First-principles data

formula & space group & system & theory & remark & surface formation energy [J m⁻²] \\
\hline
Zn₂AgSc & F-43m & (110) surface plane, 9.0 Å film & DFT-r2SCAN & - & 1.24 \\
Ir₂Cr & P-62m & (10-10) surface plane, 6.2 Å film & BLYP & doubtful: it includes the strain energy of another functional's geometry & 2.03 \\
Ru₂YbGe₂ & I4/mmm & (100) surface plane, 10.5 Å film & MACE-MPA-0 (machine-learned potential) & - & 1.64 \\
Sn₂In & I4/mmm & (001) surface plane, 14.7 Å film & DFT (LDA) & doubtful: it includes the strain energy of another functional's geometry & 0.53 \\
Ag₂SrGeSi & I4mm & (100) surface plane, 8.7 Å film & PET-OMat-S (machine-learned potential) & - & 0.79 \\
Zr5Ti4Ir4 & I4/m & (110) surface, 14.9 Å film & DFT (LDA) & doubtful: it includes the strain energy of another functional's geometry & 2.59 \\
HfSc₂Mg & R-3m & (11-20) surface plane, 11.1 Å film & DFT-PBEsol & - & 1.39 \\
MgLiH₃ & R-3 & (11-20) surface plane, 5.0 Å film & DFT-PBEsol & - & 0.62 \\
Ru3RhPt2 & P3m1 & (11-20) surface, 4.1 Å film & DFT-HSE06 & doubtful: it includes the strain energy of another functional's geometry & 2.74 \\
Al₃GaP₂Sb₂ & Cm & (010) surface plane, 10.3 Å film & TM & doubtful: it includes the strain energy of another functional's geometry & 0.69 \\
ZnP₂ & Pna2₁ & (010) surface plane, 10.2 Å film & PET-MAD-S 1.6 (machine-learned potential) & - & 1.25 \\
MgSc2Au2 & P4/mbm & (100) surface, 7.6 Å film & PET-OMat-S (machine-learned potential) & - & 1.33 \\
TiLiSi₂O₆ & C2/c & (110) surface plane, 12.6 Å film & r2SCAN+D3(BJ) & - & 1.08 \\
Cu₂GeS₃ & Fdd2 & (010) surface plane, 5.6 Å film & DFT-PBEsol & - & 0.46 \\
NiSrGe₂ & Cmmm & (100) surface plane, 8.3 Å film & WC & doubtful: it includes the strain energy of another functional's geometry & 1.03 \\
RhAsP & P2₁/c & (001) surface plane, 5.5 Å film & optB86b-vdW & doubtful: it includes the strain energy of another functional's geometry & 1.43 \\